[r²SCAN] added aluminum atom in amorphous silicon oxycarbide with 9% C and no H, net charge 0, mean of per-cell minimum-energy sites (remark: this method missed its lab check; the glass is a bond-switching model): d_min(Al–X), X = any neighbouring atom = 1.71 angstrom
[LDA] SrTiO3–BaZrO3 perovskite superlattice with (001) orientation, 1 and 1 cation planes in turn, stress-free, space group Pc, pseudocubic axes a ≤ b, single domain at 0 K and fixed strain (remark: the same calculation in r2SCAN+rVV10 missed its lab check; the cell is polar, so this may be a frozen ferroelectric's response; omits the quantum motion that keeps real SrTiO3 non-polar): average static dielectric constant = 44.0, static permittivity ε⊥ perpendicular to the layers = 48.5, static εr (E ∥ a) = 41.7, b-axis static k value = 41.7, static k value in the c direction = 48.5
[r2SCAN+rVV10] (2×1)-reconstructed Si(100) surface with each dimer capped by one OH and one H and all OH on the same side of the row, band of the O-H stretch of OH bonded to Si (2 modes per cell) at the reacting site before the step O-H* + Hf(NEtMe)4 → O-Hf(NEtMe)3* + HNEtMe, supercell cross-section 1.2 nm²: avg. bond length (stretching bonds) = 0.963 angstrom, Cartesian IFC between the bonded atoms in the bond direction = 49.2 eV/Å²
[HSE06 on r2SCAN geometries] amorphous InGaZnO4 quenched at 270 K/ps, O atom (bonded to 4 Zn; to 1 In and 3 Zn without the defect; 2.07 Å from the defect) at an O vacancy (charge +2; the missing O was bonded to 1 In and 2 Zn; nearest metals Zn at 1.9 Å, Zn at 2.3 Å, In at 2.4 Å, Zn at 3.3 Å and In at 3.3 Å) (remark: such values missed their lab check; a learned potential made the glass): oxygen-17 quadrupolar coupling C_Q = 3.15 MHz
[CCSD(T)//ωB97X-D3(BJ)] dissociative ionization of gaseous Ru(NH2)2 by electron impact to give Ru(NH2) + NH2⁺ + 2 e⁻ (remark: not checked against measurements; a ground state's spin is unsure): Eth (thermochemical, 0 K) = 14.35 eV
[RPBE + dilute-defect thermodynamics] Al2Ti (Cmmm), Ti on Al's site, the 4j Al site, with the a axis shorter than b (remark: not checked against measurements): effective energy of formation of the defect at low temperature, stoichiometric crystal = 1.24 eV
[HSE06] HfZrO4 (Pc), La on Hf's site next to interstitial H, an ordered alloy, in its lowest form at each charge (remark: not checked against measurements): algebraically smallest eigenvalue of Pij, the elastic dipole tensor, in the -2 charge state with EF at the valence-band edge (positive if the crystal expands) = 14.0 eV, intermediate principal component of the defect elastic dipole in charge state -2, Fermi energy at the valence-band maximum, positive for a defect that expands the host = 19.1 eV, highest principal component of the elastic dipole tensor, P_max (charge state -2, Fermi level at the valence band maximum, positive for expansion of the host) = 32.7 eV
[HSE06-D3(BJ)//r2SCAN+rVV10] Br-covered Si(001)-2×1, neutral P atom on Si's site, 2.36 nm² cell (remark: r2SCAN+rVV10 missed its lab check; its electronic state is in doubt): segregation energy from layer 9 to the surface layer, negative if favorable = 0.49 eV, segregation energy from the ninth to the second atomic layer, negative if favourable = -0.14 eV, E_seg(9→3), inter-row site, negative = favourable = 0.23 eV, segregation energy from the ninth to the third atomic layer (under a dimer row), negative if favourable = -0.26 eV, E_seg(9→4), inter-row site, negative = favourable = 0.15 eV, layer-9-to-layer-4 segregation energy, beneath-dimer-row position, negative values favour segregation = -0.13 eV
[ωB97M-V/SMD//B3LYP-D4] Si–N bond-breaking reaction between HF and Si(NH2)2F-NHSiH3 (silicon nitride in the cluster approximation) under aqueous conditions, plus 6 explicit H2O, etchant conc. 1 M, proceeding associatively (remark: this method missed its lab check): ΔG(INT4) vs. separated reactants (adduct, 25 °C) = -80.3 kJ mol⁻¹, TS5 Gibbs free energy w.r.t. reactants at infinite separation (H transfer, 25 °C) = -46.7 kJ mol⁻¹, Gibbs energy change from the separated reactants to the fifth intermediate (adduct) at 25 °C = -47.0 kJ mol⁻¹, Gibbs energy of the sixth transition state relative to the separated reactants (H transfer, 25 °C) = -39.5 kJ/mol, ΔG(isolated reactants → adduct IM6) at 25 °C = -40.6 kJ mol⁻¹, Gibbs energy of the seventh transition state relative to the separated reactants (Si-N breaks, 25 °C) = -27.3 kJ/mol
[r2SCAN ΔSCF] wurtzite zinc monoxide (P6_3mc), vacancy-lithium pair (VO–LiZn), charge -1, atom: Zn with 3 O at 2.02 Å and 2 Zn at 2.67 to 2.68 Å, 1.7 Å from the defect (remark: such values missed their lab check, which had only other elements): Zn 2p binding energy shift with respect to the pristine bulk = -0.12 eV, Zn 2p initial-state CLS vs. defect-free bulk = 0.51 eV, final-state contribution to the Zn 2p core-level shift relative to the perfect crystal = -0.63 eV
[ωB97M-V/SMD//B3LYP-D4] reaction of the OH⁻ anion with Si(OH)3–GeH3 (model compound for SiGe) that cleaves the Si–Ge linkage in water, plus 3 explicit H2O, etchant conc. 1 M, proceeding associatively (remark: this method missed its lab check): ΔEel(separated reactants → product complex) = -170.7 kJ mol⁻¹
[LDA on r2SCAN+rVV10 geometries] free-standing cubic (P-43m) HfO2(111) slab with 5 cation layers, 2 F in place of one O, substitution density 2 per 44 Å² on each surface (remark: not checked against measurements; the film left that phase as it relaxed, and what it became depends on the search; the bare film was held to its symmetry): ΔE per O → 2 F exchange vs. the bare slab (HF in, H2O out, negative if favorable) = -2.254 eV
[CCSD(T)//ωB97X-D3(BJ)] reaction Ag(O2CH)(g) → Ag(g) + O2CH(g) (remark: not checked against measurements): dissociation energy at 0 K = 3.23 eV
[DD-r2SCAN] monoclinic ZrO2 (P21/c), Te on O's site, on the O site with 3 Zr neighbours at a mean 2.09 Å, net spin 1 μB at charge +3 and 0 μB at charge +2, in a metastable form at charge +3 (remark: it has rearranged away from the named sites; one charge is never the lowest (negative U); such values missed their lab check): vertical emission energy for radiative capture of an electron by the defect in charge state +3 = 2.69 eV, vertical photoionization energy for electron emission from charge state +2 = 4.59 eV
[r2SCAN+rVV10//rev-vdW-DF2] reaction Ni(tmeda)Cl2* + Al* → Ni(tmeda)Cl* + AlCl* on Al/Ni-terminated NiAl(110), tmeda: tetramethylethylenediamine (remark: the same calculation in rev-vdW-DF2 missed its lab check): activation energy relative to the separately adsorbed reactants = 0.27 eV
[HSE06] 4H-carborundum, vacancy-vacancy pair (VSi–VSi), both defect sites at hexagonal (h) Si positions, net magnetization 6 μB in charge state -2 and 5 μB in charge state -3, with charge state -2 in a metastable structure (remark: the same atoms are lower as another defect; the spin is unsure; the pair isn't bound at some charges): (2−/3−) charge transition level above the VBM = 2.04 eV, (2−/3−) charge transition level below the CBM = 1.10 eV
[vdW-DF2] EtOH adsorbed on Mo(110), with half a layer of O in threefold hollows (2×1), associative (non-dissociative) adsorption at 0.89 nm⁻² (remark: not checked against measurements): E_slab+ads − E_slab − E_ads,free = -0.77 eV
[r2SCAN+rVV10] Pt(001)/P4mm-BaTiO3(001)/Pt(001) junction in short circuit, 16 cation planes thick, ending in TiO2 below and BaO above, fcc Pt strained to fit the film, abrupt single-domain model, polarized toward the top interface, planes counted from the interface that the polarization points away from (remark: not checked against measurements): mean net Bader charge on the cations of cation layer 7 = 2.28 e, mean net Bader charge on the cations of cation layer 8 = 1.56 e, mean net Bader charge on the cations of cation layer 9 = 2.28 e, mean net Bader charge on the cations of cation layer 10 = 1.56 e, mean net Bader charge on the cations of cation layer 11 = 2.28 e, mean net Bader charge on the cations of cation layer 12 = 1.57 e
[r2SCAN ΔSCF on r2SCAN+rVV10 geometries] bare β-Si3N4(0001), surface Si atom (bonded to 3 N, and to N of the adsorbate; 0.3 Å below the adsorbate-free surface's top heavy atom) beside intact adsorbed NH3, coverage 0.67 per nm² (remark: its lab check passed, but had no case like this; the surface is metastable, as it has a lower form): EB(Si 2p3/2) (adsorbate-free surface E_vac = 0, calibrated to one experimental line) = 106.93 eV, Si 2p3/2 chemical shift referenced to the substrate's own Si 2p3/2 line = 0.12 eV, Si 2p3/2 initial-state shift vs. the substrate line = -0.02 eV, Si 2p3/2 final-state shift vs. the substrate line = 0.14 eV
[LDA] bilayer of WSSe (Se-W-S from the bottom) on MoSe2 sliding from AbA BcB to AbA CaC stacking, site order bottom to top, uppercase = anion, coherently strained layers (remark: not checked against measurements): peak shear stress between the layers on leaving the AbA CaC registry = 583 MPa
[r²SCAN] IrAl (Pm-3m), interstitial hydrogen atom (H_i), energetically preferred site, H with 2 Ir and 4 Al neighbors (remark: the real crystal is probably full of vacancies, unlike this ideal one): d_min(H-Ir) = 1.69 angstrom, d_min(H-Al) = 2.12 angstrom, d(H–nearest ideal Ir site) = 1.50 angstrom
[ωB97M-V//ωB97X-D3(BJ)] the gas-phase ion-pair formation e⁻ + WI2 → WI⁺ + I⁻ + e⁻ (remark: not checked against measurements): Eth (thermochemical, 0 K) = 7.83 eV
[r²SCAN] Cl on O's site in a stack of amorphous SiO2 between W(110) electrodes with 1.8 more O per nm², 2.2 Å from the electrode's outer plane at interface 1, at a site bonded to 1 Si + 2 W, 8.8×10¹³ per cm² (remark: one site in one model; the defect moves or rebonds away from this site; only its sign was checked against measurements): electron barrier shift (positive for an increase in effective work function) = 0.15 eV
[r2SCAN+rVV10] amorphous-phase La2Si2O7, reaction La-O + H2O → La-OH + H-O of one molecule with one La-O bond, at one representative 2.43 Å La–O bond, attacked La coordinated by 8 O, leaving O by 1 Si and 2 La at 108° and 157° to that bond (remark: not checked against measurements; a learned potential made the glass; other bonds change too; the search is unsure in glasses with a metal): ΔE(free molecule + empty glass → pre-reaction complex) = -0.04 eV
[LAK + defect scattering theory] cobalt monosilicide (CoSi) (P2_13), niobium at the silicon position (NbSi) (remark: not checked against measurements; only the initial slope, as a whole at.% may add far less; may not be converged with the cell's size): residual resistivity increase per at.% of defects, dilute limit = 105 μΩ cm per at.%
[scalar-relativistic r2SCAN] isolated neutral Li–Lu atom pair, spin treatment: unrestricted, state: lowest found: net unpaired electron count at an internuclear distance of 0.4 Å = 2, net unpaired electron count at an internuclear distance of 0.45 Å = 2, net unpaired electron count at an internuclear distance of 0.5 Å = 2, net unpaired electron count at an internuclear distance of 0.6 Å = 2, net unpaired electron count at an internuclear distance of 0.7 Å = 2, net unpaired electron count at an internuclear distance of 0.8 Å = 2
[HSE06] N on O's site in amorphous In-Zn oxide (In:Zn = 2:1), at an O site originally bonded to Zn at 1.90 Å, In at 2.05 Å, In at 2.08 Å, Fermi level at the conduction band minimum, against ½N2 and ½O2 (remark: a learned potential made the glass; not checked against measurements, and a related check on crystals missed; one site in one model): E^f (q = +1) = 4.61 eV
[r2SCAN-D4/SMD//B3LYP-D4] Si(NHSiH3)(OH)2-NHSiH3 + H2O reaction in aqueous solution (Si–N cleavage, silicon nitride cluster model), in neat water with 3 additional explicit waters, associative route (remark: this method missed its lab check): Gibbs free energy of association of the separated reactants into the reactant complex at 25 °C = 7.2 kJ mol⁻¹, free energy of TS1 with respect to the isolated reactants at 25 °C (Si–O formation with 2 H transfers) = 74.6 kJ mol⁻¹, G_rel of the 1st intermediate (adduct, T = 25 °C, referenced to separated reactants) = 76.4 kJ mol⁻¹, Gibbs free energy of the second transition state (H transfer) relative to the separated reactants at 25 °C = 77.2 kJ mol⁻¹, Gibbs energy ΔG of the 2nd intermediate (addition complex) relative to the infinitely separated reactants at 25 °C = 21.3 kJ mol⁻¹, relative Gibbs energy of the post-reaction complex (25 °C, separated reactants as zero) = -22.1 kJ mol⁻¹
[HSE06] wurtzite gallium mononitride (P6_3mc), interstitial gold atom (Au_i), lowest-energy configuration for each charge state (remark: not checked against measurements): V_rel (q = +2, EF = VBM) = 25.0 Å^3, ΔV_rel (q = +2, EF = EC) = 37.2 Å^3, strain derivative of the defect formation energy, dE_f/dε, for biaxial tension in the (001) plane, q = +2, EF at the VBM = -510 meV/%, strain derivative of the defect formation energy for uniaxial stress along [100] (tensile strain positive), charge state +2, EF at the VBM, minimum over defect orientations = -198 meV/%, formation energy change per unit tensile strain under [100] uniaxial stress, highest value over orientations, q = +2, EF at the valence band maximum = -123 meV/%
[BEEF-vdW on rev-vdW-DF2 geometries] pristine Co(0001), ordered monolayer of the sulfonic acid C8H18O3S (R-SO3H → RSO3* + ½ H2, R = octyl), packing density 3.17 molecules/nm², 1 per supercell (remark: this kind of calculation missed its lab check; such changes were mostly too negative): change in work function after coating (Δφ) = 0.16 eV
[transition-state theory on ωB97M(2)//PBE0-D3(BJ) with Lindemann falloff] gas-phase reaction AlH(N(CH3)2)2 → AlH2(N(CH3)2) + CH3NCH2 (remark: the same calculation in ωB97M-V missed its lab check on main-group rates): log10 k (s⁻¹) at 300 °C in 100 Pa N2 = -3.5
[PBEsol] copper (Cu) (Fm-3m), step along [001] on the (110) surface, no reconstruction, monolayer-high, from the (320) vicinal surface with 6.3 Å wide terraces (remark: the same calculation in r2SCAN+rVV10 missed its lab check): formation energy per step-edge period = 162 meV, step energy per unit length = 45.4 meV/Å